Calculated properties

Within r²SCAN ΔSCF on r²SCAN+rVV10 geometries, a surface Zn atom (bonded to 3 O, and to Cl of the adsorbate; 1.4 Å below the adsorbate-free surface's top heavy atom) beside reacted Cl2 (split into Cl (on Zn) and Cl (on O and Zn)) on hydroxylated wurtzite ZnO(0001) (5.6 bridging OH/nm²) (coverage = 0.92/nm2) (remark: its lab check passed, but had no case like this; the slab has an unscreened polarization field; the slab's own field lowers the top's lines by roughly 0.2 eV against the substrate's; other products may be lower) is found to have a core-level Zn 2p3/2 binding-energy shift (relative to the substrate's own line) of 0.43 eV and an initial-state part of the Zn 2p3/2 shift (relative to the substrate's own line) of 0.36 eV.